Simulation summary

[MN15-L] LiCu2Ag2Zn4 (Immm): calculated E_gap = 0.0 eV
[HSE06] Co3Al4(0001) slab (R-3m), 12.8-Å-thick slab (remark: doubtful: it includes the strain energy of another functional's geometry): surface energy per unit area = 1.8 J m⁻²
[LDA] Sn3Sb6Te7Se5 (P1) (remark: doubtful: it includes the strain energy of another functional's geometry): formation energy = -0.2 eV atom⁻¹
[HSE06] EuIrSn2(001) slab (Cmcm), 7.5-Å-thick slab (remark: doubtful: it includes the strain energy of another functional's geometry): surface energy per unit area = 1.0 J m⁻²
[HSE06] PdAuBi6 (R-3) (remark: doubtful: it includes the strain energy of another functional's geometry): formation energy = -0.1 eV atom⁻¹
[PBEsol] Hf4Ni7PdSn4 (P-43m): compression modulus = 170 GPa
[rev-vdW-DF2] Cd8SSeTe6 (R3m), neutral S-on-Te antisite (site 4 of 6), 48-atom cell, from the pure elements (remark: doubtful: it includes the strain energy of another functional's geometry): formation energy = -0.7 eV
[PBEsol] BaSrHfNbO6 (F-43m) (remark: doubtful): density of states within about 0.4 eV of the Fermi energy = 0.210 states/eV per atom
[rVV10] SiP (R-3m), 2D sheet, 1-layer-thick film: cleavage energy = 0.4 J m⁻²
[PET-OMat-S (machine-learned potential)] Cs4CrSeS3 (Cm): transverse elastic wave velocity in the polycrystal = 1.228 km/s, θ_D from the mean sound velocity = 120.3 K
[PBEsol] PuSb2 (Cmce): net magnetization = 1.7 μ_B/atom
[HSE06] CsCl-type TiRu, Nb atom occupying a Ru lattice site (Nb_Ru), 1 out of 16: energy of substitution = 2.8 eV
[PBEsol] PtNi2Cu3Al6 (Fmm2): density of states within about 0.4 eV of the Fermi energy = 0.245 states/eV per atom
[rigid-ion Morse (force field)] Zn2SiO4(101) slab (I-42m), 8.1-Å-thick slab: surface energy per unit area = 0.9 J m⁻²
[r2SCAN] K2PdS2(100) slab (Pbam), 13.6-Å-thick slab: ionisation energy = 3.7 eV
[PBE0] SrAl2Ge2O8 (P-3): calculated largest gap near E_F = 6.481 eV, calculated HOMO-LUMO energy gap ΔE_HL = 6.481 eV